Calculated properties

[LAK] ZnHgTe2 [P3m1]: volume = 34 Å^3/atom